Calculated properties

At the r2SCAN+rVV10 level, monolayer TiOI₂ in the NbOI₂ structure (in a form with the cell's two metals shifted opposite ways, on the polar form's lattice) (remark: not checked against measurements) shows an energy relative to the polar form of 4.05 meV per 8-atom cell.